DFT results

Q: What does HSE06 on r2SCAN geometries give for an O atom (bonded to 1 In and 2 Zn; to 2 In and 2 Zn without the defect; 3.13 Å from the defect) at an O vacancy holding two H (charge 0; as two H on metals; the missing O was bonded to 1 In, 1 Ga and 1 Zn; nearest metals Ga at 1.7 Å, Zn at 1.8 Å, In at 2.7 Å, Zn at 2.8 Å and In at 3.5 Å) in a-InGaZnO4 at a low density of 5.24 g/cm³ (remark: such values missed their lab check; a learned potential made the glass)?
A: The C_Q(¹⁷O) is 4.07 MHz.